DFT results

GeSi4C4Sn (No. 82)
functional: DFT-PBEsol
volume: 13.1 Å^3/atom